Relaxed structures from a DFT study of Al(CH3)3 adsorbed on Rh(211) precovered with 1.7 acac per nm²

They can include metastable forms and reference structures, such as a clean host or a free molecule. Learned potentials proposed many of the starting structures, and made any amorphous part.

A slab (AlC18H30O6Rh120), relaxed in rev-vdW-DF2 with the first 60 atoms held:
175
Lattice="13.4753 0 0 -2.6951 13.2031 0 0 0 27.5" pbc="T T F"
Rh 6.738 0 6
Rh -0.27 1.32 6
Rh 6.199 2.641 6
Rh -0.808 3.961 6
Rh 5.66 5.281 6
Rh -1.347 6.601 6
Rh 5.121 7.922 6
Rh -1.887 9.242 6
Rh 4.582 10.562 6
Rh -2.426 11.883 6
Rh 2.156 0.44 6.778
Rh 8.624 1.76 6.778
Rh 1.617 3.081 6.778
Rh 8.085 4.401 6.778
Rh 1.078 5.721 6.778
Rh 7.546 7.042 6.778
Rh 0.539 8.362 6.778
Rh 7.007 9.682 6.778
Rh 0 11.002 6.778
Rh 6.468 12.323 6.778
Rh 11.05 0.88 7.556
Rh 4.043 2.2 7.556
Rh 10.511 3.521 7.556
Rh 3.504 4.841 7.556
Rh 9.972 6.161 7.556
Rh 2.965 7.482 7.556
Rh 9.433 8.802 7.556
Rh 2.426 10.122 7.556
Rh 8.894 11.443 7.556
Rh 1.887 12.763 7.556
Rh 0 0 8.334
Rh 6.468 1.32 8.334
Rh -0.539 2.641 8.334
Rh 5.929 3.961 8.334
Rh -1.078 5.281 8.334
Rh 5.39 6.601 8.334
Rh -1.617 7.922 8.334
Rh 4.851 9.242 8.334
Rh -2.156 10.562 8.334
Rh 4.312 11.883 8.334
Rh 8.894 0.44 9.112
Rh 1.887 1.76 9.112
Rh 8.355 3.081 9.112
Rh 1.347 4.401 9.112
Rh 7.816 5.721 9.112
Rh 0.808 7.042 9.112
Rh 7.277 8.362 9.112
Rh 0.27 9.682 9.112
Rh 6.738 11.002 9.112
Rh -0.269 12.323 9.112
Rh 4.312 0.88 9.89
Rh 10.78 2.2 9.89
Rh 3.773 3.521 9.89
Rh 10.241 4.841 9.89
Rh 3.234 6.161 9.89
Rh 9.702 7.482 9.89
Rh 2.695 8.802 9.89
Rh 9.163 10.122 9.89
Rh 2.156 11.443 9.89
Rh 8.624 12.763 9.89
Rh 6.181 2.636 10.643
Rh 5.631 5.282 10.648
Rh 12.118 6.597 10.648
Rh 11.57 9.239 10.647
Rh 4.03 13.2 10.645
Rh 13.185 1.317 10.653
Rh 12.642 3.96 10.656
Rh 5.093 7.918 10.657
Rh 4.556 10.558 10.659
Rh 11.023 11.882 10.657
Rh 2.133 0.438 11.394
Rh 8.616 1.749 11.417
Rh 1.587 3.08 11.407
Rh 8.061 4.393 11.397
Rh 1.06 5.712 11.413
Rh 7.53 7.043 11.385
Rh 0.533 8.366 11.396
Rh 6.979 9.686 11.397
Rh -0.025 10.994 11.4
Rh 6.44 12.327 11.428
Rh 11.047 0.877 12.207
Rh 4.04 2.199 12.193
Rh 10.516 3.537 12.236
Rh 3.507 4.827 12.239
Rh 9.979 6.168 12.18
Rh 2.965 7.485 12.233
Rh 9.43 8.813 12.207
Rh 2.425 10.132 12.241
Rh 8.891 11.432 12.246
Rh 1.889 12.758 12.179
Rh 0.01 0.009 13.037
Rh 6.488 1.336 12.983
Rh -0.54 2.645 13.02
Rh 5.931 3.968 13.003
Rh -1.079 5.285 13.046
Rh 5.416 6.614 13.017
Rh -1.588 7.931 12.996
Rh 4.845 9.236 13.033
Rh -2.153 10.565 13.01
Rh 4.303 11.883 13.02
Rh 1.863 1.758 13.689
Rh 8.345 3.105 13.687
Rh 1.34 4.389 13.717
Rh 7.789 5.723 13.669
Rh 0.764 7.035 13.716
Rh 7.248 8.361 13.684
Rh 0.247 9.698 13.693
Rh 6.714 10.97 13.69
Rh -0.305 12.329 13.678
Rh 8.873 0.448 13.768
Rh 4.334 0.875 14.431
Rh 10.787 2.218 14.447
Rh 9.702 7.474 14.426
Rh 3.73 3.47 14.485
Rh 10.184 4.866 14.505
Rh 3.249 6.126 14.488
Rh 2.606 8.826 14.538
Rh 9.157 10.089 14.49
Rh 2.097 11.465 14.478
Rh 8.598 12.749 14.479
O 8.496 0.227 15.867
H 7.308 3.287 15.962
Al 1.696 7.086 16.087
H 6.368 0.507 16.229
H -1.106 9.536 16.186
C 5.395 1.009 16.28
H 5.195 10.954 16.268
H -0.054 1.557 16.419
O 10.785 1.984 16.444
O 9.841 5.408 16.428
H 11.452 7.359 16.444
C 10.416 7.71 16.412
H -2.108 10.997 16.426
O 1.817 12.014 16.421
C 6.59 12.574 16.399
C 4.262 0.117 16.49
O 4.468 3.225 16.453
H 7.312 6.22 16.514
C 3.939 6.285 16.5
C 9.413 6.668 16.488
H 4.626 7.143 16.519
C 10.252 9.151 16.498
C 11.401 0.832 16.557
C 5.463 2.423 16.555
H 4.485 5.339 16.587
O 9.104 9.759 16.576
C 8.012 12.766 16.568
C 2.489 9.098 16.696
H 3.43 9.666 16.738
C -1.966 9.953 16.736
H -0.537 13.164 16.824
C 6.794 3.003 16.914
C 8.028 6.868 17.044
H 7.708 7.914 16.967
H 1.66 9.757 16.982
C 5.963 11.325 16.964
H 8.54 11.937 17.047
C 12.825 0.882 17.051
H 10.595 13.091 17.06
C 3.02 0.496 17.248
H 2.831 1.576 17.219
H -0.235 5.787 17.17
H 6.705 10.544 17.174
H 7.454 2.291 17.424
H 3.31 6.323 17.415
H 6.669 3.927 17.495
C 0.488 6.533 17.535
H 2.612 8.35 17.511
H -1.729 9.929 17.816
H -0.078 7.392 17.931
H 5.451 11.596 17.905
H 12.826 1.291 18.076
H 8.033 6.568 18.108
H 3.136 0.174 18.299
H 1.036 6.082 18.378

A slab (AlC18H30O6Rh120), relaxed in rev-vdW-DF2 with the first 60 atoms held:
175
Lattice="13.4753 0 0 -2.6951 13.2031 0 0 0 27.5" pbc="T T F"
Rh 6.738 0 6
Rh -0.27 1.32 6
Rh 6.199 2.641 6
Rh -0.808 3.961 6
Rh 5.66 5.281 6
Rh -1.347 6.601 6
Rh 5.121 7.922 6
Rh -1.887 9.242 6
Rh 4.582 10.562 6
Rh -2.426 11.883 6
Rh 2.156 0.44 6.778
Rh 8.624 1.76 6.778
Rh 1.617 3.081 6.778
Rh 8.085 4.401 6.778
Rh 1.078 5.721 6.778
Rh 7.546 7.042 6.778
Rh 0.539 8.362 6.778
Rh 7.007 9.682 6.778
Rh 0 11.002 6.778
Rh 6.468 12.323 6.778
Rh 11.05 0.88 7.556
Rh 4.043 2.2 7.556
Rh 10.511 3.521 7.556
Rh 3.504 4.841 7.556
Rh 9.972 6.161 7.556
Rh 2.965 7.482 7.556
Rh 9.433 8.802 7.556
Rh 2.426 10.122 7.556
Rh 8.894 11.443 7.556
Rh 1.887 12.763 7.556
Rh 0 0 8.334
Rh 6.468 1.32 8.334
Rh -0.539 2.641 8.334
Rh 5.929 3.961 8.334
Rh -1.078 5.281 8.334
Rh 5.39 6.601 8.334
Rh -1.617 7.922 8.334
Rh 4.851 9.242 8.334
Rh -2.156 10.562 8.334
Rh 4.312 11.883 8.334
Rh 8.894 0.44 9.112
Rh 1.887 1.76 9.112
Rh 8.355 3.081 9.112
Rh 1.347 4.401 9.112
Rh 7.816 5.721 9.112
Rh 0.808 7.042 9.112
Rh 7.277 8.362 9.112
Rh 0.27 9.682 9.112
Rh 6.738 11.002 9.112
Rh -0.269 12.323 9.112
Rh 4.312 0.88 9.89
Rh 10.78 2.2 9.89
Rh 3.773 3.521 9.89
Rh 10.241 4.841 9.89
Rh 3.234 6.161 9.89
Rh 9.702 7.482 9.89
Rh 2.695 8.802 9.89
Rh 9.163 10.122 9.89
Rh 2.156 11.443 9.89
Rh 8.624 12.763 9.89
Rh 6.18 2.635 10.644
Rh 5.632 5.281 10.649
Rh 12.118 6.597 10.648
Rh 11.57 9.239 10.647
Rh 4.031 13.198 10.645
Rh 13.186 1.316 10.653
Rh 12.642 3.96 10.657
Rh 5.093 7.918 10.658
Rh 4.556 10.557 10.659
Rh 11.024 11.882 10.657
Rh 2.135 0.439 11.392
Rh 8.616 1.749 11.415
Rh 1.587 3.08 11.407
Rh 8.062 4.394 11.394
Rh 1.06 5.712 11.413
Rh 7.53 7.043 11.386
Rh 0.533 8.365 11.396
Rh 6.979 9.684 11.396
Rh -0.025 10.994 11.4
Rh 6.443 12.325 11.427
Rh 11.048 0.877 12.204
Rh 4.039 2.199 12.202
Rh 10.516 3.537 12.237
Rh 3.505 4.828 12.234
Rh 9.98 6.168 12.18
Rh 2.966 7.482 12.233
Rh 9.43 8.813 12.208
Rh 2.425 10.131 12.239
Rh 8.894 11.433 12.246
Rh 1.891 12.763 12.182
Rh 0.015 0.009 13.036
Rh 6.492 1.335 12.982
Rh 12.934 2.644 13.022
Rh 5.932 3.964 13.005
Rh 12.395 5.285 13.046
Rh 5.416 6.611 13.019
Rh -1.587 7.931 12.997
Rh 4.846 9.234 13.034
Rh -2.152 10.566 13.01
Rh 4.304 11.881 13.019
Rh 1.859 1.757 13.689
Rh 8.348 3.103 13.68
Rh 1.338 4.388 13.714
Rh 7.791 5.722 13.668
Rh 0.765 7.034 13.72
Rh 7.248 8.361 13.687
Rh 0.249 9.694 13.693
Rh 6.713 10.969 13.688
Rh -0.299 12.332 13.675
Rh 8.87 0.447 13.767
Rh 4.339 0.871 14.439
Rh 10.779 2.209 14.447
Rh 9.703 7.474 14.429
Rh 3.736 3.474 14.482
Rh 10.183 4.864 14.506
Rh 3.248 6.12 14.488
Rh 2.613 8.825 14.532
Rh 9.152 10.092 14.489
Rh 2.099 11.459 14.478
Rh 8.578 12.748 14.484
O 8.386 0.16 15.844
Al 1.717 7.102 16.095
H 6.493 4.126 16.192
H -1.061 9.485 16.173
H 6.251 0.575 16.335
C 5.245 1.006 16.373
O 10.765 1.896 16.43
H 7.365 2.568 16.387
O 9.829 5.401 16.429
H 11.47 7.331 16.431
C 10.438 7.695 16.41
H -2.046 10.963 16.382
O 1.802 11.967 16.429
C 4.163 0.052 16.503
C 11.34 0.717 16.523
H -0.091 1.377 16.457
C 5.193 2.438 16.502
O 4.102 3.131 16.539
C 3.925 6.245 16.508
C 9.421 6.667 16.498
H 4.667 7.056 16.515
C 10.291 9.135 16.495
C 6.443 12.609 16.527
C 7.894 12.676 16.528
H 4.397 5.264 16.623
H 7.309 6.274 16.551
O 9.154 9.76 16.577
C 6.497 3.159 16.714
C 2.591 9.094 16.688
H 3.573 9.592 16.692
C -1.916 9.925 16.715
H -0.639 12.956 16.676
H 7.761 7.946 17.031
H 1.816 9.806 16.992
H 8.387 11.841 17.036
C 12.749 0.713 17.062
H 2.593 1.411 17.118
C 8.052 6.89 17.08
H 6.178 10.581 17.126
H 10.484 12.906 17.072
C 2.845 0.345 17.162
H -0.223 5.837 17.201
H 4.704 11.602 17.291
H 3.299 6.344 17.421
C 5.795 11.577 17.407
H 2.684 8.343 17.504
C 0.503 6.587 17.552
H 6.61 3.359 17.795
H -1.678 9.921 17.794
H -0.059 7.457 17.929
H 12.732 1.108 18.093
H 8.067 6.565 18.136
H 2.905 0.028 18.219
H 1.047 6.149 18.404
H 6.071 11.738 18.461

A slab (AlC18H30O6Rh120), relaxed in rev-vdW-DF2 with the first 60 atoms held:
175
Lattice="13.4753 0 0 -2.6951 13.2031 0 0 0 27.5" pbc="T T F"
Rh 6.738 0 6
Rh -0.27 1.32 6
Rh 6.199 2.641 6
Rh -0.808 3.961 6
Rh 5.66 5.281 6
Rh -1.347 6.601 6
Rh 5.121 7.922 6
Rh -1.887 9.242 6
Rh 4.582 10.562 6
Rh -2.426 11.883 6
Rh 2.156 0.44 6.778
Rh 8.624 1.76 6.778
Rh 1.617 3.081 6.778
Rh 8.085 4.401 6.778
Rh 1.078 5.721 6.778
Rh 7.546 7.042 6.778
Rh 0.539 8.362 6.778
Rh 7.007 9.682 6.778
Rh 0 11.002 6.778
Rh 6.468 12.323 6.778
Rh 11.05 0.88 7.556
Rh 4.043 2.2 7.556
Rh 10.511 3.521 7.556
Rh 3.504 4.841 7.556
Rh 9.972 6.161 7.556
Rh 2.965 7.482 7.556
Rh 9.433 8.802 7.556
Rh 2.426 10.122 7.556
Rh 8.894 11.443 7.556
Rh 1.887 12.763 7.556
Rh 0 0 8.334
Rh 6.468 1.32 8.334
Rh -0.539 2.641 8.334
Rh 5.929 3.961 8.334
Rh -1.078 5.281 8.334
Rh 5.39 6.601 8.334
Rh -1.617 7.922 8.334
Rh 4.851 9.242 8.334
Rh -2.156 10.562 8.334
Rh 4.312 11.883 8.334
Rh 8.894 0.44 9.112
Rh 1.887 1.76 9.112
Rh 8.355 3.081 9.112
Rh 1.347 4.401 9.112
Rh 7.816 5.721 9.112
Rh 0.808 7.042 9.112
Rh 7.277 8.362 9.112
Rh 0.27 9.682 9.112
Rh 6.738 11.002 9.112
Rh -0.269 12.323 9.112
Rh 4.312 0.88 9.89
Rh 10.78 2.2 9.89
Rh 3.773 3.521 9.89
Rh 10.241 4.841 9.89
Rh 3.234 6.161 9.89
Rh 9.702 7.482 9.89
Rh 2.695 8.802 9.89
Rh 9.163 10.122 9.89
Rh 2.156 11.443 9.89
Rh 8.624 12.763 9.89
Rh 6.17 2.631 10.648
Rh 12.652 3.953 10.643
Rh 5.641 5.279 10.645
Rh 12.112 6.603 10.644
Rh 5.107 7.932 10.641
Rh 11.576 9.234 10.627
Rh 11.043 11.894 10.636
Rh 13.195 1.304 10.654
Rh 4.562 10.575 10.673
Rh 4.032 13.192 10.654
Rh 2.148 0.417 11.433
Rh 8.59 1.751 11.393
Rh 1.589 3.063 11.4
Rh 8.064 4.395 11.395
Rh 1.06 5.718 11.387
Rh 7.528 7.039 11.389
Rh 0.507 8.381 11.43
Rh 6.972 9.695 11.442
Rh 6.442 12.321 11.414
Rh -0.014 10.997 11.457
Rh 11.033 0.904 12.209
Rh 4.039 2.224 12.236
Rh 10.508 3.526 12.175
Rh 3.511 4.834 12.199
Rh 9.973 6.166 12.206
Rh 2.969 7.481 12.166
Rh 9.436 8.784 12.231
Rh 2.431 10.098 12.238
Rh 8.899 11.439 12.186
Rh 1.888 12.752 12.189
Rh 11.309 10.561 12.92
Rh 13.429 0.017 13.04
Rh 6.473 1.329 12.984
Rh 12.923 2.633 13.007
Rh 5.953 3.972 13.012
Rh -1.064 5.281 12.993
Rh 5.396 6.612 12.996
Rh 11.858 7.902 12.988
Rh 4.86 9.238 13.025
Rh 4.321 11.883 13.216
Rh 1.891 1.771 13.692
Rh 8.337 3.076 13.682
Rh 1.297 4.375 13.671
Rh 7.761 5.725 13.685
Rh 0.777 7.027 13.663
Rh 7.283 8.331 13.699
Rh 6.79 10.939 13.736
Rh 8.87 0.484 13.757
Rh 0.215 9.629 13.923
Rh -0.383 12.361 13.923
Rh 10.197 4.82 14.438
Rh 3.157 6.149 14.414
Rh 2.043 11.46 14.444
Rh 8.569 12.745 14.44
Rh 4.322 0.896 14.456
Rh 10.778 2.238 14.486
Rh 3.764 3.553 14.501
Rh 9.691 7.453 14.484
Rh 2.707 8.736 14.474
Rh 9.263 10.106 14.482
Al -1.686 10.67 15.286
C 4.536 11.982 15.387
H 4.747 10.928 15.627
O 6.897 11.96 15.648
C 5.782 12.789 15.642
H -0.232 4.662 15.89
O 5.546 0.458 15.981
C 3.209 12.365 15.962
C -0.894 12.661 16.041
H 0.89 0.065 16.143
H 5.615 7.778 16.115
C -0.268 9.19 16.05
H -1.039 8.421 16.212
H 0.715 8.724 16.216
H 2.676 0.076 16.295
O 11.289 2.928 16.314
C 11.188 4.26 16.319
O 4.469 4.01 16.404
C 3.645 6.986 16.388
O 3.051 8.185 16.421
C 2.813 5.799 16.493
H 5.571 6.015 16.466
H -1.134 6.085 16.511
O 10.325 7.214 16.484
H 9.148 10.207 16.47
H 7.683 1.347 16.615
C 3.255 4.405 16.648
C 9.873 4.833 16.564
C -1.009 4.999 16.598
C 10.243 10.455 16.613
C 5.115 6.985 16.694
C 8.478 0.604 16.762
H 9.451 1.108 16.829
H 1.765 5.981 16.756
C 9.554 6.223 16.792
H 9.097 4.118 16.857
H -0.31 9.93 16.88
H -0.893 11.912 16.867
H 1.314 3.473 16.978
H 2.987 10.516 17.125
H 7.879 7.492 17.241
H 10.211 11.413 17.154
C 2.758 11.588 17.195
H 2.736 2.436 17.318
H 10.582 9.638 17.27
C 2.336 3.455 17.381
H 1.681 11.731 17.373
H 7.556 5.738 17.485
H -0.681 4.748 17.623
C 8.305 6.535 17.567
H 8.293 0.08 17.72
H 5.247 7.205 17.769
H 3.289 12.002 18.073
H 2.283 3.753 18.443
H 8.585 6.63 18.631

A slab (AlC18H30O6Rh120), relaxed in rev-vdW-DF2 with the first 60 atoms held:
175
Lattice="13.4753 0 0 -2.6951 13.2031 0 0 0 27.5" pbc="T T F"
Rh 6.738 0 6
Rh -0.27 1.32 6
Rh 6.199 2.641 6
Rh -0.808 3.961 6
Rh 5.66 5.281 6
Rh -1.347 6.601 6
Rh 5.121 7.922 6
Rh -1.887 9.242 6
Rh 4.582 10.562 6
Rh -2.426 11.883 6
Rh 2.156 0.44 6.778
Rh 8.624 1.76 6.778
Rh 1.617 3.081 6.778
Rh 8.085 4.401 6.778
Rh 1.078 5.721 6.778
Rh 7.546 7.042 6.778
Rh 0.539 8.362 6.778
Rh 7.007 9.682 6.778
Rh 0 11.002 6.778
Rh 6.468 12.323 6.778
Rh 11.05 0.88 7.556
Rh 4.043 2.2 7.556
Rh 10.511 3.521 7.556
Rh 3.504 4.841 7.556
Rh 9.972 6.161 7.556
Rh 2.965 7.482 7.556
Rh 9.433 8.802 7.556
Rh 2.426 10.122 7.556
Rh 8.894 11.443 7.556
Rh 1.887 12.763 7.556
Rh 0 0 8.334
Rh 6.468 1.32 8.334
Rh -0.539 2.641 8.334
Rh 5.929 3.961 8.334
Rh -1.078 5.281 8.334
Rh 5.39 6.601 8.334
Rh -1.617 7.922 8.334
Rh 4.851 9.242 8.334
Rh -2.156 10.562 8.334
Rh 4.312 11.883 8.334
Rh 8.894 0.44 9.112
Rh 1.887 1.76 9.112
Rh 8.355 3.081 9.112
Rh 1.347 4.401 9.112
Rh 7.816 5.721 9.112
Rh 0.808 7.042 9.112
Rh 7.277 8.362 9.112
Rh 0.27 9.682 9.112
Rh 6.738 11.002 9.112
Rh -0.269 12.323 9.112
Rh 4.312 0.88 9.89
Rh 10.78 2.2 9.89
Rh 3.773 3.521 9.89
Rh 10.241 4.841 9.89
Rh 3.234 6.161 9.89
Rh 9.702 7.482 9.89
Rh 2.695 8.802 9.89
Rh 9.163 10.122 9.89
Rh 2.156 11.443 9.89
Rh 8.624 12.763 9.89
Rh 5.648 5.277 10.645
Rh 5.104 7.917 10.647
Rh 11.567 9.24 10.646
Rh 11.034 11.882 10.65
Rh 13.184 1.316 10.651
Rh 6.176 2.637 10.653
Rh 12.642 3.959 10.656
Rh 12.11 6.596 10.652
Rh 4.553 10.557 10.656
Rh 4.015 13.196 10.652
Rh 2.142 0.446 11.4
Rh 8.599 1.76 11.389
Rh 1.586 3.073 11.407
Rh 8.061 4.403 11.428
Rh 1.062 5.719 11.394
Rh 7.536 7.029 11.421
Rh 0.509 8.362 11.41
Rh 6.989 9.673 11.393
Rh -0.009 10.992 11.404
Rh 6.445 12.315 11.388
Rh 11.05 0.886 12.201
Rh 4.039 2.223 12.214
Rh 10.523 3.515 12.238
Rh 3.509 4.847 12.181
Rh 9.971 6.16 12.2
Rh 2.963 7.49 12.208
Rh 9.443 8.818 12.232
Rh 8.899 11.439 12.211
Rh 1.891 12.76 12.228
Rh 2.426 10.107 12.256
Rh 0.012 0.012 13.019
Rh 6.466 1.317 13.012
Rh -0.538 2.641 13.021
Rh 5.929 3.961 13.015
Rh -1.059 5.292 13.03
Rh 5.414 6.613 12.986
Rh -1.617 7.924 13.021
Rh 4.869 9.244 13.017
Rh -2.134 10.566 12.998
Rh 4.314 11.881 13.026
Rh 8.838 0.433 13.67
Rh 1.884 1.768 13.711
Rh 8.348 3.039 13.683
Rh 1.319 4.397 13.681
Rh 0.783 7.035 13.688
Rh 7.289 8.391 13.693
Rh 0.248 9.669 13.709
Rh 6.702 10.991 13.678
Rh -0.324 12.316 13.705
Rh 7.792 5.731 13.775
Rh 3.239 6.14 14.427
Rh 8.52 12.753 14.443
Rh 4.301 0.926 14.485
Rh 10.75 2.172 14.483
Rh 3.716 3.523 14.491
Rh 10.184 4.825 14.486
Rh 9.696 7.488 14.461
Rh 2.687 8.757 14.493
Rh 9.197 10.155 14.498
Rh 2.104 11.403 14.527
O 7.297 5.49 15.851
Al 0.516 12.517 16.036
H 5.685 2.456 16.124
H 5.918 8.283 16.189
C 5.252 1.458 16.279
H 5.117 6.092 16.334
O 10.132 10.529 16.303
H 6.062 0.732 16.435
O 3.615 4.064 16.445
H -1.048 6.352 16.425
C 4.062 6.386 16.369
O 9.88 7.086 16.417
H 4.854 9.708 16.427
C 9.175 12.69 16.448
H 10.199 13.079 16.383
O 11.139 1.754 16.461
C 9.467 4.681 16.499
C 3.119 5.301 16.511
C 10.347 5.849 16.474
C 3.818 7.813 16.477
H 3.524 11.534 16.546
C 10.819 0.471 16.557
C 8.022 4.827 16.636
O 2.64 8.35 16.564
C 9.081 11.234 16.617
H 1.075 4.699 16.691
C 5.036 8.669 16.728
C 2.432 11.432 16.665
H 6.296 12.465 16.713
H 8.768 1.026 16.758
H 9.888 3.815 17.023
H 12.102 4.666 16.953
C 11.751 5.705 17.004
H 1.362 6.444 17.045
H 7.011 10.654 17.019
C 9.422 0.202 17.076
C 1.763 5.429 17.143
H 2.19 10.459 17.106
H 4.581 1.51 17.152
C 8.017 10.54 17.437
H 2.172 12.228 17.395
H 8.264 9.47 17.477
H 1.506 0.353 17.624
C -0.59 12.632 17.649
H 6.27 4.248 17.75
H -1.284 11.776 17.664
C 7.362 4.172 17.817
H 5.261 8.643 17.811
H 7.657 3.111 17.863
H 11.774 6.047 18.054
H 9.442 0.176 18.181
H 1.856 5.182 18.216
H 8.007 10.952 18.461
H -0.004 12.624 18.58
H 7.721 4.643 18.747

A slab (AlC18H30O6Rh120), relaxed in rev-vdW-DF2 with the first 60 atoms held:
175
Lattice="13.4753 0 0 -2.6951 13.2031 0 0 0 27.5" pbc="T T F"
Rh 6.738 0 6
Rh -0.27 1.32 6
Rh 6.199 2.641 6
Rh -0.808 3.961 6
Rh 5.66 5.281 6
Rh -1.347 6.601 6
Rh 5.121 7.922 6
Rh -1.887 9.242 6
Rh 4.582 10.562 6
Rh -2.426 11.883 6
Rh 2.156 0.44 6.778
Rh 8.624 1.76 6.778
Rh 1.617 3.081 6.778
Rh 8.085 4.401 6.778
Rh 1.078 5.721 6.778
Rh 7.546 7.042 6.778
Rh 0.539 8.362 6.778
Rh 7.007 9.682 6.778
Rh 0 11.002 6.778
Rh 6.468 12.323 6.778
Rh 11.05 0.88 7.556
Rh 4.043 2.2 7.556
Rh 10.511 3.521 7.556
Rh 3.504 4.841 7.556
Rh 9.972 6.161 7.556
Rh 2.965 7.482 7.556
Rh 9.433 8.802 7.556
Rh 2.426 10.122 7.556
Rh 8.894 11.443 7.556
Rh 1.887 12.763 7.556
Rh 0 0 8.334
Rh 6.468 1.32 8.334
Rh -0.539 2.641 8.334
Rh 5.929 3.961 8.334
Rh -1.078 5.281 8.334
Rh 5.39 6.601 8.334
Rh -1.617 7.922 8.334
Rh 4.851 9.242 8.334
Rh -2.156 10.562 8.334
Rh 4.312 11.883 8.334
Rh 8.894 0.44 9.112
Rh 1.887 1.76 9.112
Rh 8.355 3.081 9.112
Rh 1.347 4.401 9.112
Rh 7.816 5.721 9.112
Rh 0.808 7.042 9.112
Rh 7.277 8.362 9.112
Rh 0.27 9.682 9.112
Rh 6.738 11.002 9.112
Rh -0.269 12.323 9.112
Rh 4.312 0.88 9.89
Rh 10.78 2.2 9.89
Rh 3.773 3.521 9.89
Rh 10.241 4.841 9.89
Rh 3.234 6.161 9.89
Rh 9.702 7.482 9.89
Rh 2.695 8.802 9.89
Rh 9.163 10.122 9.89
Rh 2.156 11.443 9.89
Rh 8.624 12.763 9.89
Rh 6.182 2.64 10.641
Rh 12.119 6.595 10.649
Rh 5.097 7.917 10.647
Rh 11.571 9.237 10.647
Rh 4.03 13.198 10.644
Rh 13.187 1.318 10.652
Rh 12.644 3.96 10.651
Rh 5.639 5.282 10.652
Rh 4.561 10.559 10.653
Rh 11.025 11.882 10.652
Rh 2.136 0.443 11.393
Rh 8.612 1.748 11.406
Rh 1.581 3.084 11.422
Rh 8.066 4.394 11.391
Rh 1.052 5.702 11.426
Rh 7.515 7.039 11.39
Rh 0.528 8.358 11.396
Rh 6.979 9.684 11.393
Rh -0.031 10.996 11.398
Rh 6.44 12.328 11.438
Rh 11.049 0.877 12.195
Rh 4.038 2.211 12.191
Rh 10.51 3.528 12.241
Rh 3.485 4.799 12.24
Rh 9.973 6.168 12.179
Rh 2.964 7.472 12.183
Rh 9.431 8.806 12.197
Rh 2.431 10.156 12.211
Rh 8.898 11.436 12.236
Rh 1.888 12.766 12.171
Rh 0.019 0 13.021
Rh 6.483 1.329 12.986
Rh 12.928 2.637 12.997
Rh 5.934 3.96 13.005
Rh 12.371 5.295 13.025
Rh 5.379 6.599 13.043
Rh -1.583 7.936 12.994
Rh 4.841 9.239 13.029
Rh -2.152 10.562 13.016
Rh 4.315 11.89 13.029
Rh 1.872 1.744 13.684
Rh 8.342 3.088 13.673
Rh 7.771 5.726 13.658
Rh 0.796 7.041 13.698
Rh 7.235 8.364 13.676
Rh 0.288 9.694 13.702
Rh 6.715 10.97 13.693
Rh -0.291 12.31 13.686
Rh 8.882 0.463 13.767
Rh 1.284 4.384 13.844
Rh 4.313 0.859 14.417
Rh 3.18 6.18 14.425
Rh 9.704 7.49 14.425
Rh 2.655 8.771 14.418
Rh 10.835 2.236 14.478
Rh 3.795 3.491 14.496
Rh 10.142 4.853 14.484
Rh 9.115 10.077 14.473
Rh 2.134 11.441 14.506
Rh 8.628 12.771 14.483
H -0.543 4.29 15.673
C 0.533 4.054 15.808
O 8.854 0.794 15.95
H 0.782 2.987 15.957
H 6.366 1.159 16.137
H -1.252 10.144 16.07
H 0.557 0.469 16.157
C 5.287 1.324 16.247
H 6.925 3.488 16.165
O 9.254 5.404 16.258
C 11.899 0.413 16.386
O 11.71 1.783 16.448
C 4.901 2.731 16.431
C 9.147 6.72 16.41
H 7 6.845 16.396
O 2.395 12.147 16.386
C 4.494 0.137 16.498
H 1.045 4.706 16.529
C 10.382 7.493 16.462
O 9.59 9.786 16.502
H 4.78 11.913 16.511
H 10.675 12.062 16.547
C 6.68 12.938 16.454
O 3.669 3.135 16.564
H 5.698 4.726 16.598
H 11.299 6.905 16.552
C 10.545 8.912 16.584
C 8.099 12.705 16.581
C 6.019 3.689 16.76
C 10.581 13.135 16.752
H -0.797 8.65 16.944
C -1.553 9.443 16.871
H 6.196 10.88 16.94
C 7.85 7.201 17
H 8.372 11.737 17.011
C 5.758 11.886 17.009
H -0.116 12.509 16.963
H 7.818 8.295 17.068
H 2.684 1.096 17.151
C 3.213 0.147 17.278
Al 12.59 3.034 17.486
H 0.005 0.108 17.822
H 6.29 3.561 17.824
H 10.346 4.347 17.82
H -1.58 10.013 17.814
H 7.752 6.77 18.013
H 5.598 12.108 18.08
H 11.746 5.361 18.231
H 3.45 0.016 18.349
C 11.352 4.331 18.254
H 1.399 2.007 18.366
C 0.482 2.45 18.768
H 0.779 3.355 19.328
H 11.27 4.054 19.32
H 0.06 1.75 19.511
